DFT results

Crystal; Space group; Case; Functional; Remark; Result
gas-phase CH3CH2I activation by Co(CO)2(NO) through oxidative addition to yield Co(C2H5)I(CO)2(NO); -; -; transition-state theory with Eckart tunneling on PBE0-D3(BJ)//ωB97X-D3(BJ); "the same calculation in ωB97M-V missed its lab check on rates; spin-contaminated; may be far slower at low pressure; backside and radical paths weren't searched"; "log10 k_HPL at 100 °C (k in cm³/molecule/s) -23.2; log10 k_HPL at 200 °C (k in cm³/molecule/s) -21.5; log10 k_HPL at 300 °C (k in cm³/molecule/s) -20.4; log10 k_HPL at 400 °C (k in cm³/molecule/s) -19.5"
S substituting for Co at the coincidence interface of B20 CoSi(001) with Ta-terminated WC-type TaN(0001); -; one solute atom per 1.54 nm², matched at 8:21 surface cells, rotated by 0°, TaN strained by -0.5% and -1.5%; r2SCAN meta-GGA; "this method missed its lab check; an idealized interface, with no sites tried inside the TaN; the host has moments that may be an artifact; the interface was relaxed in a higher electronic state; a lower, rearranged form on a fracture surface isn't counted; the conductor would break within itself first"; "Rice-Wang ΔW_sep per solute, solute retained on the cleaved CoSi surface (< 0 embrittling) -2.17 eV; change in work of separation per unit area, solute on the CoSi fracture surface -0.23 J/m2"
CHCHCHCHCHCHCCH* + O* → CHCHCHCHCHCHCC* + OH* on Cu(111); -; -; harmonic transition-state theory on rev-vdW-DF2; "this method missed its lab check on barriers; close to its periodic image, so may depend on the cell's size"; "log₁₀(k1/s⁻¹), forward step, per site with θ = 1 for each adsorbed reactant, T = 200 °C 7.0; log₁₀(k1/s⁻¹), forward step, per site with θ = 1 for each adsorbed reactant, T = 300 °C 8.1; log₁₀(k1/s⁻¹), forward step, per site with θ = 1 for each adsorbed reactant, T = 400 °C 9.0; lg(k_rev/s⁻¹) at 300 °C, site-normalised, unit coverages 5.3"
CoSi2; Fm-3m, cubic; Cl_{Si} center; r2SCAN meta-GGA; -; "defect relaxation volume (192-site supercell) 4.9 Å³; separation between the defect atom and its nearest Co neighbour 2.25 Å; QTAIM charge of the Cl defect atom -0.56 e"
bare (110) face of NiAl; -; O atom (bonded to H and C) of intact adsorbed acetic acid, coverage 1.08 × 10¹⁴ cm⁻²; r2SCAN ΔSCF on r2SCAN+rVV10 geometries; "not checked against measurements; at best metastable, as a reacted form is lower"; "O 1s BE shift (adsorbate-free surface WF added, ref. O bound to H and C in AcOH gas) -1.63 eV; initial-state part of the O 1s shift (relative to O bonded to H and C in gaseous AcOH, after adding the adsorbate-free surface's work function) 1.61 eV; final-state (screening) part of the O 1s shift (relative to O bonded to H and C in gaseous AcOH, after adding the adsorbate-free surface's work function) -3.24 eV"
zinc-blende GeSi; F-43m, cubic; Mn_{Si} center, chemically ordered model, uncharged defect, 3 unpaired e⁻; HSE06 (partly with r2SCAN force constants) + T-matrix and Boltzmann transport; "the same calculation in r2SCAN missed its lab check; leaves out scattering by the defect's spin or reorientation; rough, as its electronic state depends on the k-points; the real, disordered material conducts heat much less well"; "concentration of defects at which the phonon thermal conductivity at room temperature falls by 10% 5.7e+17 cm^-3; concentration of defects at which the phonon thermal conductivity at room temperature falls by 50% 1.5e+19 cm^-3"
clean Si(001)-2×1; -; "reaction Si3H8(g) → Si2H5* + SiH3* (dissociative adsorption; the two halves go to facing atoms of two dimer rows) at whichever two nearby dimer atoms give the lowest path (bare Si and bare Si), 2.36 nm² cell"; r2SCAN+rVV10; -; zero-point correction to E_ads before reaction 0.00 eV
Bi2Pd2Sr; P21/m, monoclinic; geometry optimized at the r²SCAN level, axis convention b < a < c; r2SCAN meta-GGA; without dispersion, so weakly bound layers or chains may lie too far apart; ρ×λ figure of merit (constant mean free path, from the isotropic average of the conductivity tensor) 19.5 ×10⁻¹⁶ Ω m²
gas-phase ion-pair formation e⁻ + ZnMe2 → ZnMe⁺ + CH3⁻ + e⁻; -; -; PBE0-D3(BJ)//ωB97X-D3(BJ); not checked against measurements; reaction threshold energy from thermochemistry at 0 K 10.42 eV
Ge(100)-(2×1), with one H on each dimer atom; -; reaction PCl3 → PCl2* + Cl*, 1.28 nm² cell; HSE06-D3(BJ)//r2SCAN+rVV10; "r2SCAN+rVV10 missed its lab check on barriers; a lower path may exist; a structure isn't fully relaxed; other bonds change too; the saddle may be that of another motion"; "ΔE‡ (from the adsorbed state) 2.37 eV; TS energy relative to separated reactants 1.90 eV"
amorphous oxide of In and Ga in the atomic ratio 3:1; -; "O atom (bonded to 3 In and 1 Ga; 2.82 Å from the defect) at an O vacancy (charge 0; the missing O was bonded to 3 In and 1 Ga; nearest metals In at 1.9 Å, In at 2.2 Å, In at 2.5 Å, Ga at 3.1 Å and Ga at 3.5 Å)"; LAK on r2SCAN geometries; "such values missed their lab check; a learned potential made the glass; it may ionize in a larger cell; includes a lasting rearrangement of the glass"; ¹⁷O C_Q -2.63 MHz
homogeneous gas-phase silylation step MoO2I2 + Si2H6 → MoO2(SiH3)I + SiH3I; -; -; ωB97M-V//ωB97X-D3(BJ); "not checked against measurements; DFT didn't confirm the whole path; part of the path wasn't followed, so the barrier may be higher"; enthalpy barrier at 298 K for the singlet channel relative to the free reactants 112.3 kJ/mol
gaseous GePhCl3; -; name: trichloro(phenyl)germane; ωB97X-D3(BJ); -; zero-point vibrational energy (ZPVE) 2.624 eV
rutile cell of 8 TiO2 formula units in which tin replaces 6 of the titanium atoms; -; Cm (No. 8), one SQS, σij = 0; DD-PBE0 on r2SCAN+rVV10 geometries; not checked against measurements; theoretical band gap 3.95 eV
reactant complex of the gas-phase reaction Al(CH3CH(CH3)O)(CH3)2 + Si(OH)(OSiH3)3 → Al(CH3)2(OH) + Si(OSiH3)3(OCH(CH3)2); -; "singlet; second reactant: a molecular model of a lone silanol; surface modeled: silica"; r2SCAN-D4//ωB97X-D3(BJ); not checked against measurements; ΔH(298 K) relative to separated reactants -94.3 kJ/mol
amorphous Ga2O3; -; "O atom (neighbours Ga at 1.83 Å (which has 4 O), Ga at 1.84 Å (4 O), Ga at 1.90 Å (3 O); 2.99 Å from the defect) at an O vacancy holding one H (charge 0; as H on metal; the missing O was bonded to 4 Ga; nearest metals Ga at 1.6 Å, Ga at 2.0 Å, Ga at 2.2 Å, Ga at 2.2 Å and Ga at 3.3 Å)"; r2SCAN meta-GGA; "a learned potential made the glass; it may ionize in a larger cell; this form is never the stable one in HSE06"; "s-orbital spin population in the atom's PAW sphere 0.011 electrons; on-site p spin magnetisation within the PAW radius 0.042 electrons"
hydroxylated α-cristobalite SiO2(101) with 4.9 single silanols per nm²; -; "reaction O-SiH3* + H2O2 → O-SiH2(OH)* + H2O (oxidant's insertion; following O-H* + SiH3(NiPr2) → O-SiH3* + HNiPr2; the grafted Si is bonded to one O of the surface), in-plane supercell area 1.63 nm²"; transition-state theory on HSE06-D3(BJ)//r2SCAN+rVV10; not checked against measurements; "log10 of the rate coefficient in s⁻¹ for the barrier crossing out of an intermediate at 300 °C -1.4; log10 of the rate coefficient in s⁻¹ for the barrier crossing out of an intermediate at 400 °C 0.4"
bond-breaking step that turns adsorbed TiNF3 into adsorbed TiNF2 plus fluorine adatom on N/Ti-terminated TiN(100); -; -; optB88-vdW//rev-vdW-DF2; this method puts whole depositions too far uphill; ΔrE for separately adsorbed species 0.62 eV
a single Co adatom on bare GaAs(110); -; -; rev-vdW-DF2; "the same calculation in r2SCAN+rVV10 missed its lab check on metal adatoms; it lies within the top layers, so is no ordinary adatom"; energy of adsorption from the free atom (negative for stable adsorption) -3.353 eV
clean C54-TiSi2(001); -; N atom (bonded to H and 2 C, and to Ti of the surface) of intact adsorbed pyrrole, coverage 0.64 × 10¹⁴ cm⁻²; PBEsol ΔSCF on r2SCAN+rVV10 geometries; "not checked against measurements; the thin slab distorts; the surface is metastable, as it has a lower form"; core-level N 1s binding-energy shift (relative to N bonded to H and 2 C in gaseous pyrrole, after adding the adsorbate-free surface's work function) -2.16 eV
a-InGaZnO (In:Ga:Zn = 1:1:2); -; "Zn atom (bonded to 4 O; 2.59 Å from the defect) (the higher in coupling of 2 such) at interstitial H (charge -1; as a hydroxyl; nearest metals Zn at 2.6 Å, Zn at 2.6 Å, Ga at 2.6 Å, Ga at 2.6 Å and In at 2.9 Å)"; LAK on r2SCAN geometries; "such values missed their lab check; a learned potential made the glass; metals trap two of the electrons, and in HSE06 such forms are almost never as stable as charge +1; includes a lasting rearrangement of the glass"; QCC C_Q for Zn-67 22.1 MHz
gaseous RuI(CO)2; -; name: dicarbonyliodoruthenium; ωB97X-D3(BJ); -; "stockholder (Hirshfeld) charge on Ru 0.35 e; stockholder (Hirshfeld) charge on I -0.27 e; least positive net Hirshfeld charge on one coordinated CO -0.05 e; max. signed Hirshfeld charge on one CO ligand -0.03 e; Hirshfeld spin density on Ru 0.99; Hirshfeld spin density on I 0.01"
gaseous AsH2(NH2); -; name: aminoarsine; ωB97M-V without VV10//ωB97X-D3(BJ); not checked against measurements; average static electronic dipole polarizability 6.47 Å³
a-InGaZnO4 with interstitial H; -; sample mean, EF at the conduction-band edge, referenced to ½H2; HSE06 hybrid DFT; "a learned potential made the glass; not checked against measurements"; "lowest defect formation energy over all sites, charge state +1 -1.07 eV; formation energy E_f at the most favorable site for charge -1, with the -1 state restricted to the hydride 0.64 eV"